crystal & space group & functional & result \\
\hline
B1 Ni4 Zn1 & #71 & r2SCAN & resistivity times mean free path along worst axis 17.1 ×10⁻¹⁶ Ω m² \\
Bi1 In4 Sn2 & #166 & r2SCAN & reflectance (450 nm) 85 %; reflectance (550 nm) 85 %; reflectance (633 nm) 85 %; reflectance (650 nm) 86 % \\